Simulation summary

At the DFT (r2SCAN) level, Zr2V4Ga3N3 (C2/c) (remark: metallic, and in good metals electrons carry most of the heat) shows a B/G ratio of 1.33, a longitudinal wave velocity of 6.62 km s⁻¹, a transverse elastic wave velocity vt of 4.06 km s⁻¹, a Debye-averaged speed of sound of 4.48 km s⁻¹, a Debye temperature θD of 571 K and a minimum lattice thermal conductivity of 1.5 W/mK. According to r2SCAN+rVV10, C4H7NO2S (P212121) has a B/G ratio of 2.07, a longitudinal wave velocity of 4.42 km s⁻¹, a transverse elastic wave velocity vt of 2.39 km s⁻¹, a Debye-averaged speed of sound of 2.67 km s⁻¹, a Debye temperature θD of 384 K and a minimum lattice thermal conductivity of 1.2 W/mK. At the r2SCAN+rVV10 level, C8H8NO9Pr (P-1) shows a B/G ratio of 2.19, a longitudinal wave velocity of 4.42 km s⁻¹, a transverse elastic wave velocity vt of 2.35 km s⁻¹, a Debye-averaged speed of sound of 2.63 km s⁻¹, a Debye temperature θD of 371 K and a minimum lattice thermal conductivity of 1.1 W/mK. At the DFT (r2SCAN) level, Sc4Pd3Pt2 (C2/m) (remark: metallic, and in good metals electrons carry most of the heat) shows a B/G ratio of 3.80, a longitudinal wave velocity of 4.32 km s⁻¹, a transverse elastic wave velocity vt of 1.91 km s⁻¹, a Debye-averaged speed of sound of 2.15 km s⁻¹, a Debye temperature θD of 248 K and a minimum lattice thermal conductivity of 0.68 W/mK. At the DFT (r2SCAN) level, Y4GaCSb (Cmcm) (remark: metallic, and in good metals electrons carry most of the heat) shows a B/G ratio of 1.56, a longitudinal wave velocity of 5.07 km s⁻¹, a transverse elastic wave velocity vt of 2.98 km s⁻¹, a Debye-averaged speed of sound of 3.30 km s⁻¹, a Debye temperature θD of 336 K and a minimum lattice thermal conductivity of 0.72 W/mK. According to DFT (r2SCAN), ThCo2Sn2 (P4/nmm) (remark: metallic, and in good metals electrons carry most of the heat) has a B/G ratio of 2.67, a longitudinal wave velocity of 3.98 km s⁻¹, a transverse elastic wave velocity vt of 1.99 km s⁻¹, a Debye-averaged speed of sound of 2.23 km s⁻¹, a Debye temperature θD of 245 K and a minimum lattice thermal conductivity of 0.60 W/mK. According to r2SCAN+rVV10, Tl2TeI6 (P21/c) has a B/G ratio of 2.90, a longitudinal wave velocity of 2.00 km s⁻¹, a transverse elastic wave velocity vt of 0.97 km s⁻¹, a Debye-averaged speed of sound of 1.09 km s⁻¹, a Debye temperature θD of 95 K and a minimum lattice thermal conductivity of 0.19 W/mK. At the DFT (r2SCAN) level, Rb2MgHgF6 (Fm-3m) shows a B/G ratio of 2.58, a longitudinal wave velocity of 4.37 km s⁻¹, a transverse elastic wave velocity vt of 2.21 km s⁻¹, a Debye-averaged speed of sound of 2.48 km s⁻¹, a Debye temperature θD of 294 K and a minimum lattice thermal conductivity of 0.78 W/mK. According to DFT (r2SCAN), Li2AuSn (F-43m) (remark: metallic, and in good metals electrons carry most of the heat) has a B/G ratio of 2.33, a longitudinal wave velocity of 3.56 km s⁻¹, a transverse elastic wave velocity vt of 1.86 km s⁻¹, a Debye-averaged speed of sound of 2.08 km s⁻¹, a Debye temperature θD of 241 K and a minimum lattice thermal conductivity of 0.61 W/mK. According to DFT (r2SCAN), Sc3SnN (Cmmm) (remark: metallic, and in good metals electrons carry most of the heat) has a B/G ratio of 1.48, a longitudinal wave velocity of 6.36 km s⁻¹, a transverse elastic wave velocity vt of 3.79 km s⁻¹, a Debye-averaged speed of sound of 4.20 km s⁻¹, a Debye temperature θD of 477 K and a minimum lattice thermal conductivity of 1.1 W/mK. At the DFT (r2SCAN) level, Sc4RhZnGa2 (R-3m) (remark: metallic, and in good metals electrons carry most of the heat) shows a B/G ratio of 2.19, a longitudinal wave velocity of 5.30 km s⁻¹, a transverse elastic wave velocity vt of 2.82 km s⁻¹, a Debye-averaged speed of sound of 3.15 km s⁻¹, a Debye temperature θD of 358 K and a minimum lattice thermal conductivity of 0.88 W/mK. At the DFT (r2SCAN) level, La2Mo2O9 (LAMOX) (P1) shows a B/G ratio of 2.36, a longitudinal wave velocity of 4.91 km s⁻¹, a transverse elastic wave velocity vt of 2.55 km s⁻¹, a Debye-averaged speed of sound of 2.86 km s⁻¹, a Debye temperature θD of 351 K and a minimum lattice thermal conductivity of 0.95 W/mK. According to DFT (r2SCAN), HfNiPd2 (P4/mmm) (remark: metallic, and in good metals electrons carry most of the heat) has a B/G ratio of 2.15, a longitudinal wave velocity of 5.01 km s⁻¹, a transverse elastic wave velocity vt of 2.68 km s⁻¹, a Debye-averaged speed of sound of 3.00 km s⁻¹, a Debye temperature θD of 364 K and a minimum lattice thermal conductivity of 0.96 W/mK. At the DFT (r2SCAN) level, Sc2Pd6B (R-3m) (remark: metallic, and in good metals electrons carry most of the heat) shows a B/G ratio of 4.42, a longitudinal wave velocity of 4.87 km s⁻¹, a transverse elastic wave velocity vt of 2.03 km s⁻¹, a Debye-averaged speed of sound of 2.30 km s⁻¹, a Debye temperature θD of 278 K and a minimum lattice thermal conductivity of 0.82 W/mK. According to DFT (r2SCAN), BaCuPd2F8 (P-1) has a B/G ratio of 2.81, a longitudinal wave velocity of 3.75 km s⁻¹, a transverse elastic wave velocity vt of 1.85 km s⁻¹, a Debye-averaged speed of sound of 2.07 km s⁻¹, a Debye temperature θD of 251 K and a minimum lattice thermal conductivity of 0.68 W/mK. According to DFT (r2SCAN), MnFe6P4 (P-6m2) (remark: metallic, and in good metals electrons carry most of the heat) has a B/G ratio of 1.90, a longitudinal wave velocity of 6.00 km s⁻¹, a transverse elastic wave velocity vt of 3.33 km s⁻¹, a Debye-averaged speed of sound of 3.71 km s⁻¹, a Debye temperature θD of 491 K and a minimum lattice thermal conductivity of 1.4 W/mK. At the DFT (r2SCAN) level, NiRu5Al6 (Immm) (remark: metallic, and in good metals electrons carry most of the heat) shows a B/G ratio of 1.86, a longitudinal wave velocity of 6.87 km s⁻¹, a transverse elastic wave velocity vt of 3.85 km s⁻¹, a Debye-averaged speed of sound of 4.28 km s⁻¹, a Debye temperature θD of 541 K and a minimum lattice thermal conductivity of 1.5 W/mK. At the DFT (r2SCAN) level, Sc6P2SeS3 (C2/m) (remark: metallic, and in good metals electrons carry most of the heat) shows a B/G ratio of 1.53, a longitudinal wave velocity of 6.97 km s⁻¹, a transverse elastic wave velocity vt of 4.12 km s⁻¹, a Debye-averaged speed of sound of 4.57 km s⁻¹, a Debye temperature θD of 513 K and a minimum lattice thermal conductivity of 1.2 W/mK. According to DFT (r2SCAN), Y3CrB7 (Cmcm) (remark: metallic, and in good metals electrons carry most of the heat) has a B/G ratio of 1.09, a longitudinal wave velocity of 8.47 km s⁻¹, a transverse elastic wave velocity vt of 5.44 km s⁻¹, a Debye-averaged speed of sound of 5.97 km s⁻¹, a Debye temperature θD of 785 K and a minimum lattice thermal conductivity of 2.1 W/mK. At the r2SCAN+rVV10 level, MgGaAlSe4 (I-4) shows a B/G ratio of 1.88, a longitudinal wave velocity of 4.10 km s⁻¹, a transverse elastic wave velocity vt of 2.29 km s⁻¹, a Debye-averaged speed of sound of 2.55 km s⁻¹, a Debye temperature θD of 259 K and a minimum lattice thermal conductivity of 0.56 W/mK. According to r2SCAN+rVV10, Ba2TiSe5 (P21/c) has a B/G ratio of 1.85, a longitudinal wave velocity of 3.59 km s⁻¹, a transverse elastic wave velocity vt of 2.01 km s⁻¹, a Debye-averaged speed of sound of 2.24 km s⁻¹, a Debye temperature θD of 218 K and a minimum lattice thermal conductivity of 0.45 W/mK. At the DFT (r2SCAN) level, Ca6Ge2N (Fm-3m) shows a B/G ratio of 1.12, a longitudinal wave velocity of 5.54 km s⁻¹, a transverse elastic wave velocity vt of 3.54 km s⁻¹, a Debye-averaged speed of sound of 3.89 km s⁻¹, a Debye temperature θD of 397 K and a minimum lattice thermal conductivity of 0.83 W/mK. At the DFT (r2SCAN) level, La2CrO6 (C2/c) shows a B/G ratio of 2.91, a longitudinal wave velocity of 5.36 km s⁻¹, a transverse elastic wave velocity vt of 2.60 km s⁻¹, a Debye-averaged speed of sound of 2.92 km s⁻¹, a Debye temperature θD of 359 K and a minimum lattice thermal conductivity of 1.0 W/mK. At the r2SCAN+rVV10 level, pentahydroborite (CaB2O(OH)6·2H2O) shows a B/G ratio of 1.83, a longitudinal wave velocity of 6.45 km s⁻¹, a transverse elastic wave velocity vt of 3.62 km s⁻¹, a Debye-averaged speed of sound of 4.03 km s⁻¹, a Debye temperature θD of 607 K and a minimum lattice thermal conductivity of 1.9 W/mK.